Simulation summary

r²SCAN predicts that a H–La defect pair (H_i–La_Zr) in monoclinic ZrO2 in P2_1/c (q = 0) (remark: such values missed their lab check) has an O 1s binding energy shift relative to defect-free bulk in the initial-state approximation (single atom 4.7 Å from the defect centre) of 0.28 eV.